Simulation summary

DFT-PBE gives orthorhombic Cs₂YScO₄ (Cmc2₁) a magnetic moment of 0.00 μB per atom.
DFT-HSE06 predicts that rhombohedral RbZn₂(BO₃)Cl₂ (R32) has a formation energy of -1.98 eV per atom.
DFT-r2SCAN predicts that monoclinic Ag₃Fe₅O₉ (Cm) has a volume of 12.2 Å³ per atom.
DFT-HSE06 gives rhombohedral chromium(II) oxide (CrO) (R3̄m) a theoretical band gap of 0.16 eV.
DFT-r2SCAN predicts that monoclinic RbTaO₂(SeO₄) (P2₁/m) has a formation energy of -1.89 eV per atom.
DFT-r2SCAN predicts that tetragonal Ti₂Co₄GeAs (P4/mmm) has a largest atomic moment of 1.31 μB, a magnetisation of 0.59 T, a size of the spin polarisation at Fermi level of 99 % and a lead of parallel spins over the best other order of 137 meV per magnetic atom.
DFT-r2SCAN gives Y3NiAl2Si3 (Amm2) a volume of 18.9 Å³ per atom.
DFT-r2SCAN gives NaAg2F6 (P1) a volume of 15.4 Å³ per atom.
DFT-PBEsol predicts that SmBiTe (P4/nmm) has an energy to lift an f electron into the empty bands, in the Hubbard-I limit of 6.5 eV.
r²SCAN+rVV10 gives monoclinic potassium bisulfate (KHSO₄) (P2₁) a theoretical band gap of 6.57 eV.
DFT-HSE06 gives tetragonal Mn₄CrS₅ (I4̄) a theoretical band gap of 2.04 eV.
DFT-PBE predicts that Hf2SbS4Br3 (P-3) has a volume of 33.4 Å³ per atom.